First-principles data

Within r²SCAN, half-Heusler TiPtSn is found to have a density of 10.13 g/cm³, an energy above competing phases of -257 meV/atom and a cohesive energy of 5.45 eV/atom.
Sb2S5 in P21 was studied in r²SCAN+rVV10, where its density equals 3.44 g/cm³, its energy above competing phases equals 67 meV/atom and its cohesive energy equals 3.16 eV/atom. Experiment gives Sb2S5 (amorphous) a density of 4.12 g/cm³.
monoclinic ScV2MoC3H in C2/m, no. 12 was studied in r²SCAN, where its density equals 5.73 g/cm³, its energy above competing phases equals 39 meV/atom, its cohesive energy equals 6.07 eV/atom and its states at Fermi level equals 0.42 per eV per atom.
Within r²SCAN, orthorhombic Li2CuVSe2S2 in Cmm2, no. 35 is found to have a density of 2.93 g/cm³, an energy above competing phases of 18 meV/atom and a cohesive energy of 3.85 eV/atom.
hexagonal Li4CuNb5O10 in P-6m2, no. 187 was studied in r²SCAN+U, where its density equals 5.97 g/cm³ and its energy above competing phases equals 38 meV/atom.
Within r²SCAN+D4, Ge2SeS in Pmc21 is found to have a density of 4.70 g/cm³.
orthorhombic YTc4Si2 in Cmmm, no. 65 was studied in GGA-PBEsol, where its density equals 7.97 g/cm³, its energy above competing phases equals 45 meV/atom and its states at Fermi level equals 0.86 per eV per atom.
Within r²SCAN+rVV10, tetragonal TlBi in I41/amd, no. 141 is found to have a density of 11.22 g/cm³, a cohesive energy of 2.42 eV/atom and a states at Fermi level of 0.481 per eV per atom.